Calculated properties

With DFT (PBE), we obtain for Li₇N₂F (space group R-3m) a ρ of 1.51 g/cm³, an E_compound − E_competing phases of 59 meV atom⁻¹ and an E_coh per atom of 3.13 eV/atom.

Calculations on MnBe₂ intermetallic (space group P6₃/mmc) with r²SCAN, by a search for non-collinear orders yield a total magnetization from a noncollinear calculation of 0.00 μB per formula unit.